Cd2ZnSe2Te (space group P3m1, #156), bismuth substitutional on selenium (next to 4 Cd), 12.5% Bi doping by r²SCAN (remark: doubtful: the moment doesn't fit the electron count, so bands are partly filled on this k-mesh) -> net spin moment of the cell 0.777 μB, largest spin moment on one atom 0.242 μB
beta-AlGaO3 by SevenNet-0 (machine-learned potential) -> volume 10.2 Å³ per atom
Zn2HgCdS4 (space group P3m1, #156), (11-20) surface plane, 4.0-Å-thick slab by GGA-PBE -> calculated smallest direct gap 2.150 eV
L10 NiFe (space group P4/mmm), (101) surface, 8.1 Å film by GGA-PBEsol -> work function 5.05 eV
CdZnC2O6 (space group R-3, #148), gallium substitutional on carbon, 25% Ga doping by WC -> calculated widest gap near the Fermi level 2.364 eV, calculated gap between filled and empty levels 0.000 eV
ScLuSiGeO7 (space group P1, #1) by MACE-MPA-0 (machine-learned potential) -> transverse speed of sound in a polycrystal 3.411 km/s, elastic Debye temperature 486.9 K
Mo2SSe3 (space group P21/m) by PBE+D3(BJ) -> hole mass (harmonic mean over directions) 0.929 m_e
TaMnGe4 (space group C2/m), (100) surface, 4.1 Å film by LDA -> mean distance to the nearest neighbour 2.565 Å, distance between the film's outermost nuclei 2.574 Å, shortest distance between two atoms 2.530 Å
PtPdSTe (space group R3m, #160) by rev-vdW-DF2 -> formation energy -0.25 eV per atom
Cu3Si (tricopper silicide) (space group I4/mmm, #139), (100) surface plane, 7.2-Å-thick slab by GGA-PBEsol -> work function 4.70 eV
CaB6 (calcium hexaboride) (space group Pm-3m, #221), (110) surface plane, 8.8-Å-thick slab by r²SCAN -> mean distance to the nearest neighbour 1.852 Å, distance between the film's outermost nuclei 7.562 Å, shortest distance between two atoms 1.636 Å
Cu2Sb-type MnAlGe (space group P4/nmm) by LDA -> net magnetic moment 0.67 μB per atom [measured: saturation moment per atom = 0.567 μB (Cu2Sb type, spontaneous moment)]
Ta2Nb2Mo2C3 (space group C2/m), (001) surface, 7.0 Å film by GGA-PBE -> density of states within about 0.2 eV of the Fermi level 0.809 states/eV per atom
Ta2SSe3 (space group P3m1, #156), iodine substitutional on selenium (site 3 of 3), substituted fraction x = 1/12 by BLYP (remark: doubtful: it includes the strain energy of another functional's geometry) -> substitution energy 0.27 eV
BeLiP (space group P4/nmm, #129), neutral beryllium self-interstitial, 48-atom supercell, referenced to the pure elements by GGA-PBEsol (remark: doubtful: it includes the strain energy of another functional's geometry) -> formation energy 3.56 eV
Si2GeSn (space group P3m1, #156), (11-20) surface plane, 6.2 Å layer with hydrogen surface passivation by LDA -> electron affinity 3.34 eV
MoWO6 (space group Pmn21, #31) by LDA -> hole mass (harmonic mean over directions) 1.740 m_e
gamma-Ge3N4 (space group Fd-3m), C substituting for N, 1 in 16 by LDA (remark: doubtful: the cell isn't fully relaxed) -> substitution energy 3.96 eV
Mo2W3Nb2 (space group C2/m, #12) by PET-OMat-S (machine-learned potential) -> volume 16.6 Å³ per atom
LaBi2FeO6 (space group R3), Mg substituting for Bi (6-fold site), 1 in 8 by PBE0 -> net spin moment of the cell 19 μB, largest spin moment on one atom 4.185 μB
BiSbSe3 (space group Cc, #9), (010) surface plane, 11.2-Å-thick slab by rSCAN -> electron affinity 4.02 eV
PdSeS (space group P21/c, #14), (001) surface plane, 11.3-Å-thick slab by PW91 -> work function 5.13 eV
CuAl2 (space group C2/m, #12), (001) surface plane, 9.0-Å-thick slab by GGA-PBE -> mean distance to the nearest neighbour 2.621 Å, distance between the film's outermost nuclei 6.997 Å, shortest distance between two atoms 2.595 Å
WP (tungsten phosphide) (space group P-6m2, #187), (11-20) surface plane, 9.6-Å-thick slab by GGA-PBEsol -> mean distance to the nearest neighbour 2.421 Å, distance between the film's outermost nuclei 8.472 Å, shortest distance between two atoms 2.365 Å
Lu2Si3N4O3 (space group P-421m, #113), (100) surface plane, 7.6-Å-thick slab by GGA-PBEsol -> ionization potential 4.54 eV
Ti2HfN3 (space group P-3m1, #164), (10-10) surface plane, 8.0-Å-thick slab by GGA-PBE -> work function 4.06 eV
NaKCl2 (space group R-3m), (11-20) surface, 8.5 Å film by LDA (remark: doubtful: it includes the strain energy of another functional's geometry) -> surface energy 0.34 J/m²
α-VSr2O4 (space group I4/mmm, #139), (001) surface plane, 19.1-Å-thick slab by MACE-MPA-0 (machine-learned potential) -> surface energy 0.57 J/m²
Ba5Al5Pb (space group P-6m2), neutral Pb interstitial, 33-atom cell, from the pure elements by MS2 (remark: doubtful: it includes the strain energy of another functional's geometry) -> formation energy 0.95 eV
alpha-tin monoselenide, nanosheet, 1L nanosheet by optB86b-vdW -> cleavage energy 0.57 J/m²
GeSi4 (space group C2, #5) by GGA-PBEsol -> volume 20.5 Å³ per atom
chalcopyrite copper aluminum disulfide, (110) surface plane, 5.7-Å-thick slab by r²SCAN+D3(BJ) -> calculated smallest direct gap 1.558 eV [measured: bulk CuAlS2 (chalcopyrite, I-42d): band gap = 3.5 eV]